DFT results

zirconium rhodium germanide (ZrRhGe) (Pnma, #62) by r2SCAN -> Bader volume averaged over Zr sites 14.1 Å^3, Bader volume averaged over Rh sites 18.9 Å^3, Bader volume averaged over Ge sites 17.2 Å^3
lanthanum platinum germanide (La2Pt3Ge) (Pmm2, #25) by r2SCAN -> small-sphere absorption in water over the 400–700 nm range 17 μm²/μm³, small-sphere absorption in water over the 700–1350 nm range 6.2 μm²/μm³